gaseous SiH2MeCl (name: chloro(methyl)silane) was studied in r2SCAN-D4//ωB97X-D3(BJ) (remark: not checked against measurements), where its vertical ionization energy equals 10.75 eV and its adiabatic ionization energy equals 10.23 eV.

Within HISS, Si dangling bond back-bonded to two Si and one O near the HfO$_2$/Si(001) interface (0.6 Å into the Si from interface 2, the lower (001) face of Si against HfO2, total charge +1, reaction: Si-H → bare Si + H in a nearby bond) (remark: one path at one site in one model; the same calculation in HSE06 missed its lab check) is found to have an energy of the transition state relative to the neutral passivated site alone and a hole at the valence edge of Si of 2.24 eV and an energy of the final state relative to the neutral passivated site alone and a hole at the valence edge of Si of 1.51 eV.

A C atom (in C2H3O; bonded to 3 H and C) of reacted acetic acid (split into C2H3O (on Al and Ni) and OH (on Al and Ni)) on bare NiAl (110) substrate (at a coverage of 1.08/nm²) was studied in r2SCAN ΔSCF on r2SCAN+rVV10 geometries (remark: its lab check passed, but had no case like this; other products may be lower), where its core-level C 1s binding energy (from the Fermi level, calibrated to one measured line) equals 284.84 eV.

the P21/c monoclinic phase of HfO$_2$ with Gd dopants at 12.5% of cation sites and charge-neutralizing O vacancies at 3.12% of sites (epitaxially strained to the (001) plane of the polar phase at 0% biaxial strain, in its own lowest-energy orientation, single Hf$_{28}$Gd$_4$O$_{62}$ SQS) was studied in r2SCAN meta-GGA (remark: not checked against measurements), where its shortest edge of the pseudocubic cell equals 5.077 Å, its middle edge of the pseudocubic cell equals 5.274 Å and its longest edge of the pseudocubic cell equals 5.324 Å.

A surface Hf atom (bonded to 6 O, and to C of the adsorbate; 1.6 Å below the adsorbate-free surface's top heavy atom) beside intact adsorbed (2,4-dimethylpentadienyl)(ethylcyclopentadienyl)ruthenium on hydroxylated monoclinic HfO$_2$($\bar{1}$11) surface (2.3 terminal OH/nm², 2.3 bridging OH/nm²) (at a coverage of 0.76/nm²) was studied in HSE06 ΔSCF on r2SCAN+rVV10 geometries (remark: its lab check passed, but had no case like this; less sure for a transition metal in a compound), where its core-level Hf 4f7/2 binding-energy shift (relative to the substrate's own line) equals 0.23 eV.

An Al atom (bonded to 3 O at 1.80 to 1.91 Å, 1 W at 2.65 Å and 1 Al at 2.81 Å; 2.4 Å into the amorphous Al2O3 from the electrode's outer plane) in a stack of amorphous Al2O3 between W(110) electrodes was studied in r2SCAN ΔSCF (remark: atoms' shifts narrowly missed their lab check; one small model of the interface; the stack has a lower, rebuilt form; the oxide's binding energies are probably too high), where its core-level Al 2p binding energy (from the Fermi level, calibrated to one measured line) equals 73.57 eV.

Within PBEsol on rescaled r2SCAN geometries, Cl at a vacancy trap site in ruthenium (Ru) (P6$_3$/mmc, no. 194) (Cl adjacent to 9 Ru) (remark: not checked against measurements; the small cell strains the interstitial, raising its energy) is found to have a binding energy of interstitial Cl to the vacancy (positive if they attract, without zero-point energy) of 6.23 eV and a binding energy of interstitial Cl to the vacancy (positive if they attract, with zero-point energy from r2SCAN) of 6.27 eV.

Within r2SCAN on r2SCAN+rVV10 geometries, an N atom (in C6H18HfN3; bonded to 2 C and Hf; accepting an H bond from N; one of 3 alike) of the adsorbed product of the step N-H* + HfCp(NMe2)3 → N-Hf(NMe2)3* + CpH on β-Si$_3$N$_4$ (0001) facet functionalized with NH$_2$ at 6.0/nm² and NH at 6.0/nm² (at a coverage of 0.67/nm²) (remark: the product may have lower forms) is found to have a Bader charge of N (ground state) of -1.29 e, a Bader charge of N (with the core hole, counting its charge) of -1.20 e, an adsorbate's gain of Bader electrons with the core hole (which overstates the charge transfer) of 0.16 and a range of the initial-state N 1s shifts over the like atoms (highest less lowest) of 0.35 eV.